Q: What does DFT (r2SCAN) give for an O atom (bonded to 1 In, 2 Ga and 1 Zn; 2.74 Å from the defect) at an O vacancy (charge +2; the missing O was bonded to 2 In and 2 Ga; nearest metals Ga at 2.2 Å, In at 2.3 Å, Ga at 2.3 Å, In at 2.7 Å and Zn at 3.0 Å) in non-crystalline InGaZnO4 (remark: such values missed their lab check; a learned potential made the glass; includes a lasting rearrangement of the glass)?
A: The C_Q (e²qQ/h) of ¹⁷O is -3.38 MHz and the electric-field-gradient (EFG) asymmetry η is 0.86.